Calculated properties

We ran HSE06 (partly with r2SCAN force constants) + T-matrix and Boltzmann transport on Na in an interstitial position in 3C-SiC (charge state +1, free-carrier scattering neglected, defect concentration 1 × 10²⁰ cm⁻³) (remark: the same calculation in r2SCAN missed its lab check on dopants that give free carriers; the defect's scattering is probably a little low; may not be converged in the phonon mesh) and found that its κ<sub>L</sub> at 200 K is 448 W/mK, its κ<sub>L</sub> at 400 K is 216 W/mK and its κ<sub>L</sub> at 600 K is 148 W/mK.